First-principles data

Within HSE06 (relaxed in HSE06), a substitutional chlorine impurity (Cl_O) in amorphous In-Ga-Zn-O of composition In:Ga:Zn = 5:1:6 (mean over sites, Fermi level at the conduction band minimum, against ½Cl2 and ½O2) (remark: a learned potential made the glass; not checked against measurements; some sites trap no further electrons) is found to have an energy required to form the defect in charge state +1 of 1.38 eV.